1. LiIn2CrCl6 (Fm-3m): r2SCAN+U In 5s PDOS per atom integrated over occupied states 2.0, centre of gravity of the occupied In 5s states with respect to the top of the valence band -1.62 eV, In 5p PDOS per atom integrated over occupied states 0.7, Cr 3d PDOS per atom integrated over occupied states 4.4, centre of gravity of the occupied Cr 3d states with respect to the top of the valence band -2.89 eV, Cl 3p PDOS per atom integrated over occupied states 5.5
2. CrCoNi2 (I-4m2): DFT-r2SCAN reflectance at 450 nm 64 %, reflectance at 550 nm 65 %, reflectance at 633 nm 64 %, reflectance at 650 nm 64 %
3. La5Sn2Si (Pbam): DFT-r2SCAN computed band gap 0.00 eV
4. MoVTaO6 (No. 163): r2SCAN+U Ta-site V_zz 9.90 ×10²¹ V/m², EFG asymmetry parameter η at the Ta site 0.00, abs(C_Q) for Ta 759 MHz, highest Ta NQR frequency 163 MHz, V-site V_zz 7.71 ×10²¹ V/m², EFG asymmetry parameter η at the V site 0.00
5. GaHgCl3 (No. 4): r2SCAN+rVV10 electron effective mass for density of states calculations 0.76 m0, effective density of states in the conduction band at room temperature 1.6e+19 cm⁻³, energy offset of the second conduction band from the first 0.66 eV, hole mass 2.3 m0, density of states effective mass of holes 4.7 m0, effective density of states at the valence band edge at room temperature 2.5e+20 cm⁻³
6. Zn3Cu7Ca2 (No. 10): DFT-r2SCAN interband ε_2 at 3 eV 5.2, interband ε_2 at 5 eV 4.6
7. LaNi2Si3 (I4/mmm): DFT-r2SCAN Bader partial charge averaged over La sites 1.49 e, Bader partial charge averaged over Ni sites -0.64 e, Bader partial charge averaged over Si sites -0.07 e
8. WLu2O6 (No. 13): DFT-r2SCAN hole effective mass m_h* at 30° from [001] 4.3 m0, hole mass along the b-axis 6.3 m0, valence-band hole effective mass at an angle of 30° to the reciprocal axis a* 24 m0